Computed values

We ran DD-RSH-CAM on Mn on Th's site in ThNI in P4/nmm and found that its ε(2+/+) − E_v is 0.14 eV, its E_c − ε(2+/+) is 4.15 eV, its ε(+/0) − E_v is 0.37 eV, its E_c − ε(+/0) is 3.93 eV, its ε(0/−) − E_v is 0.48 eV and its E_c − ε(0/−) is 3.81 eV.

We ran HSE06 on the (130) surface plane of indium sesquitelluride (In2Te3) in #44 (In termination above Te, from the bulk band edges) and found that its VBM depth below vacuum is 5.69 eV.

We ran HSE06 on interstitial H in Sb4Se3S3 in Pmc21 and found that its ε(+/−) − E_v is 1.18 eV and its E_c − ε(+/−) is 0.32 eV.

When a dilute Ta solute in dicalcium ruthenate (Ca2RuO4) in #14 is calculated with r²SCAN (remark: it replaces Ru; with a chemical potential of -0.4 eV for the replaced atom), the solution energy relative to the elemental solute is -7.26 eV.

We ran r²SCAN on the (001) surface of MgIn in P4/mmm (ending in half a plane of In over Mg) and found that its change in distance of the outermost In atoms from the slab midplane on relaxation is 0.03 Å.

Measurements on YB6 (Pm-3m) find a work function of 2.2 eV. When the (100) surface plane of yttrium hexaboride (YB6) in #221 (half a plane of Y termination above B) is calculated with r²SCAN, the work function Φ is 4.51 eV.

We ran r2SCAN+rVV10 on the (201) surface of PbSn3Te4 in Cmmm (ending in PbSn3Te4 over PbSn3Te4) and found that its calculated surface gap is 0.10 eV.

When a Hg vacancy (V_Hg) in Mg2HgZnSe4 in #121 (Δμ at the growth limit of lowest defect ΔH_f) is calculated with r2SCAN+rVV10 with HSE06 band edges, the defect formation enthalpy with the Fermi energy at midgap is 1.82 eV.

When the As–Cu complex (As_Ga–Cu_Ga) in gallium monoarsenide (GaAs) is calculated with HSE06, the binding energy of the complex for (As_Ga–Cu_Ga)^{•} formed from As_Ga^{••} + Cu_Ga′ (positive if bound) is 0.78 eV, the binding energy of the complex for (As_Ga–Cu_Ga)^{×} formed from As_Ga^{•} + Cu_Ga′ (positive if bound) is 1.22 eV and the binding energy of the complex for (As_Ga–Cu_Ga)′ formed from As_Ga^{•} + Cu_Ga′′ (positive if bound) is 0.67 eV.

When the (101) surface plane of Ruddlesden-Popper K3Cu2F7 (half a plane of K termination above F, K and F) is calculated with r²SCAN, the site-projected magnetic moment of the outermost Cu atoms is 0.70 Bohr magnetons.

When Li substituting for Mg (Li_Mg) in post-perovskite magnesium metagermanate is calculated with r2SCAN with HSE06 band edges (remark: further charges may be stable), the ZPL energy for electron capture by the 0 charge state is 3.39 eV, the relaxation energy E_rel (electron capture, initial charge 0) is 1.43 eV, the ⟨ħω⟩ (e⁻ capture, initial q = 0) is 70 meV, the lower-bound estimate of the Huang–Rhys parameter S for electron trapping in charge state 0 is 20.3, the classical energy barrier to non-radiative electron capture by the defect in charge state 0 is 0.67 eV and the vertical emission energy for radiative electron capture by the 0 state is 1.96 eV.

When the La–vacancy complex (La_Ca–V_F) in fluorite calcium difluoride is calculated with HSE06 (remark: La_Ca–v_F(+2) is lower with its parts further apart; shallow levels aren't counted), the max. stable charge state is 2 e.

We ran r²SCAN on the (201) surface plane of brannerite-type zinc metavanadate (O termination above O) and found that its change in distance of the outermost O atoms from the slab midplane on relaxation is 0.18 Å.

We ran HSE06 on the O–O complex (O_N–O_N) in β-trisilicon tetranitride (remark: the host may rearrange around O_N(0)) and found that its binding energy of the complex for neutral pair from neutral constituents (positive if bound) is 1.63 eV.

We ran r²SCAN on a self-trapped hole in ordered BeTe0.75Se0.25 in #115 (remark: no self-trapped carrier was found) and found that its self-trapping energy E_ST is 0.00 eV.

When the (100) surface of PrY3S6 in P21/m (ending in S over Y and, on the other side, ending in S over Y and S) is calculated with r²SCAN, the average surface energy is 0.82 J/m2 and the half the trace of the mean surface stress tensor (tensile positive) is 0.1 N/m.

We ran r2SCAN with HSE06 band edges on Mg substituting for Na (Mg_Na) in Na2Cu2ZrS4 in #12 (Δμ at the growth limit of lowest defect ΔH_f) (remark: further charges may be stable) and found that its E_form at the VBM (q = +1) is 0.90 eV.

We ran r2SCAN with HSE06 band edges on Hf vacancy in HfOS in P213 (remark: further charges may be stable) and found that its number of singly occupied orbitals in the +2 charge state is 0.00, its number of singly occupied orbitals in the 0 charge state is 0.00, its number of singly occupied orbitals in the -3 charge state is 1 and its number of singly occupied orbitals in the -4 charge state is 0.00.

When N on O's site in Ba(OH)Br in Pnma is calculated with DD-RSH-CAM, the ε(3+/2+) − E_v is 0.73 eV, the E_c − ε(3+/2+) is 6.81 eV, the ε(2+/+) − E_v is 2.73 eV, the E_c − ε(2+/+) is 4.81 eV, the ε(+/0) − E_v is 3.63 eV and the E_c − ε(+/0) is 3.91 eV.

We ran r²SCAN on the F–H complex (F_O–H_i) in alpha-tin(II) oxide and found that its binding energy of the complex for (F_O–H_i)^{••} formed from F_O^{•} + H_i^{•} (positive if bound) is -0.04 eV.

We ran r²SCAN on a self-trapped hole in Ba2Y(CO3)2F3 in #60 and found that its self-trapping energy E_ST is 1.07 eV, its height of the level above the top of the valence band is 2.44 eV, its strain energy of the distorted lattice is 1.37 eV and its migration barrier is 0.30 eV.

We ran r2SCAN+rVV10 on BiZr4Te3 in Pmmn and found that its E_exf per unit area is 31.0 meV/Å^2, its exfoliation energy is 111 meV/atom, its density of states D(E_F) of the free-standing layer is 0.55 per eV per atom, its monolayer work function is 3.87 eV and its layer thickness between outermost atomic planes is 4.56 Å.

We ran r2SCAN+rVV10 on the (100) surface of C6H8ClCuN2 in C2/c (ending in 2 H over H) and found that its work of cleavage is 16.5 meV/Å^2 and its azimuthally averaged tensile surface stress is 0.1 N/m.

We ran r2SCAN with HSE06 band edges on interstitial O (O_i) in TiSn9O20 in #12 and found that its ε(2+/+) − E_v is 0.07 eV, its E_c − ε(2+/+) is 3.20 eV, its ε(+/0) − E_v is 0.89 eV, its E_c − ε(+/0) is 2.38 eV, its ε(0/−) − E_v is 3.09 eV and its E_c − ε(0/−) is 0.18 eV.